Within PET-OMat-S (machine-learned potential), Au2Ga2SeTe3 (Pmm2, no. 25) (at 4.5 GPa) is found to have a volume of 22.5 Å³/atom.
NZr (Fm-3m, no. 225) (on the lattice of InN) was studied in DFT-r2SCAN, where its calculated band gap equals 0.00 eV. Experimentally, unstrained NZr (NaCl type, Fm-3m) has a band gap of 0 eV (a metal, no gap).
Within MACE-MPA-0 (machine-learned potential), a 2D slab of S4SnTi is found to have a lowest optical phonon at the zone centre (negative if imaginary) of -128.2 cm⁻¹.
BeCdSeTe (P3m1, no. 156) was studied in DFT-PBE, where its lowest optical phonon at the zone centre (negative if imaginary) equals 49.93 cm⁻¹.
Within DFT-PBE, ScMnGe2Si (Cmmm) is found to have a volume of 17.2 Å³/atom.
β-O7P2Zn2 (at 3 GPa) was studied in DFT-r2SCAN, where its lattice constant a equals 6.492 Å, its lattice constant b equals 8.210 Å, its lattice constant c equals 4.477 Å, its density equals 4.375 g/cm³ and its mean distance to the nearest neighbour equals 1.611 Å. In experiments on O7P2Zn2 (α, C2/c) at ambient pressure, the density is 4.13 g/cm³ (single crystal, X-ray density, X-ray diffraction).
Within GFN1-xTB (tight binding), anatase TiO2 (I41/amd) (started as C2/c) is found to have an energy relative to the anatase structure of 0.000 meV/atom.
Within DFT (LDA), Ni3Ru (Pmmn, no. 59) is found to have a volume of 10.8 Å³/atom.
Within SevenNet-l3i5 (machine-learned potential), MoSi2-type AlCr2 is found to have a formation energy of -0.20 eV/atom. Measurements on it find a formation enthalpy of -32.7 kJ/mol, or -0.113 eV/atom (C11).
Within SevenNet-l3i5 (machine-learned potential), HfN3WZr (P3m1, no. 156) (remark: without LO-TO splitting) is found to have a highest zone-center phonon of 509 cm-1.
BaO6SrZr2 (P4/mmm, no. 123) was studied in DFT (LDA), where its volume equals 14.1 Å³/atom.
Within PBE+D3(BJ), AlGa3N4 (Pmm2) is found to have a density of 4.812 g/cm³, a mean distance to the nearest neighbour of 1.842 Å, a lattice constant a of 3.205 Å, a lattice constant b of 5.669 Å, a lattice constant c of 5.549 Å and a mean distance from the Ga site to its 3 nearest neighbours of 1.859 Å.
Within PBE0, BiLuNi (F-43m, no. 216) (on the lattice of LuNiSb) is found to have a calculated smallest direct gap of 2.268 eV and a largest spin moment on one atom of 0.000 μB.
Within rev-vdW-DF2, ReSe4W (P-6m2, no. 187) is found to have a volume of 20.4 Å³/atom.
Within DFT-PBE, BiO6RuTi2 (R3, no. 146) is found to have a density of 7.100 g/cm³, a mean distance to the nearest neighbour of 2.029 Å, a lattice constant a of 5.509 Å, a lattice constant c of 13.40 Å and a mean distance from the Ti site to its first shell of neighbours of 2.005 Å.
Within DFT-PBE, Fe3Ni3Pt2 (P-4m2, no. 115) is found to have a formation energy of -0.15 eV/atom.